First-principles data

formula	symmetry	method	energy of mixing from SnHfBr6 and GeHfBr6 in the C2/m structure [meV/atom]
SnGeHf2Br12	C2/m	r²SCAN+rVV10	1.222